Q: What does r2SCAN+rVV10 give for a bilayer of H-MoSeTe (Se-Mo-Te from the bottom) sliding from AbA BaB to AbA CbC stacking (stacking written from the bottom layer up, anion sites capitalized)?
A: The lattice constant set equal to that of the freestanding monolayer is 3.418 Å.

Q: What does optB86b-vdW give for a bilayer of HfSSe (S-Hf-Se from the bottom) on GaSe sliding from AbbA BcA to AbbA CaB stacking (sites labeled bottom to top, uppercase for anions and lowercase for cations, strained to the same lattice parameter) (remark: not checked against measurements)?
A: The cell parameter a is 3.720 Å, the change in the electrostatic potential rise from the vacuum below to the vacuum above is 43.2 mV and the 2D ferroelectric polarization (half the magnitude of the out-of-plane dipole change per area on switching) is 0.191 pC/m.

Task: estimate the LDA result for a bilayer of GaSe-type Ga2SSe (S-Ga-Ga-Se from the bottom) on GaS sliding from AbbA BaaB to AbbA CbbC stacking (sites lettered from the bottom, anions in capitals, strained to a common lattice) (remark: not checked against measurements).
Answer: cell parameter a 3.574 Å, change in the electrostatic potential rise from the vacuum below to the vacuum above -0.3 mV, 2D ferroelectric polarization (half the magnitude of the out-of-plane dipole change per area on switching) 0.001 pC/m, interlayer sliding barrier for sliding away from AbbA BaaB stacking 14.21 meV per unit cell, sliding barrier per area (out of AbbA BaaB stacking) 1.284 meV/Å² and Eb,slide out of AbbA CbbC stacking 13.28 meV per unit cell

Task: estimate the LDA result for an antiparallel bilayer of MgCl2 on GaS sliding from AbbA BaC to AbbA CbA stacking (sites lettered from the bottom, anions in capitals, strained to a common lattice) (remark: not checked against measurements).
Answer: cell parameter a 3.541 Å, change in the electrostatic potential rise from the vacuum below to the vacuum above 30.6 mV, 2D ferroelectric polarization (half the magnitude of the out-of-plane dipole change per area on switching) 0.135 pC/m, interlayer sliding barrier out of the AbbA BaC stacking 10.49 meV per unit cell, sliding barrier per area (out of AbbA BaC stacking) 0.966 meV/Å² and energy barrier for interlayer sliding away from AbbA CbA stacking 9.04 meV per unit cell